At the r²SCAN level, Y₄MnN₅ (C2/m) shows a maximum magnetic moment on an individual atom of 2.65 Bohr magnetons, a magnetization of 0.00 T and an energy by which FM order is favored over the best competing order of -165 meV per magnetic atom. According to HSE, BaSc2(SeO3)4 (P-1) has a theoretical minimum vertical gap between the valence and conduction bands of 5.61 eV. At the r2SCAN+rVV10 level, the (112̄0) HfTiMnNiSi₂ surface (P31m) shows a surface formation energy of 2.52 J m⁻². According to r2SCAN+rVV10, CuGaGeP₃ (P222₁) (NM calculation) has a D_calc of 4.36 g cm⁻³, a cohesive energy Ec of 3.86 eV/atom and a DOS(EF) of 0.409 per eV per atom. At the r²SCAN level, CaSiO₃ (C2/c) shows a G-modulus of 44 GPa and a Young's modulus E of 112 GPa. According to r²SCAN, Ag3InHfO5 (P2/c) has an atomic volume of 14.9 A^3/atom. At the r2SCAN+U level, LaMnHfO₅ (P2₁) shows a maximum magnetic moment on an individual atom of 3.33 Bohr magnetons, a magnetization of 0.00 T and an energy by which FM order is favored over the best competing order of -2 meV per magnetic atom. According to r²SCAN, CaCoN (P4₂/mmc) has a maximum magnetic moment on an individual atom of 1.40 Bohr magnetons, a magnetization of 0.00 T and an energy by which FM order is favored over the best competing order of -241 meV per magnetic atom.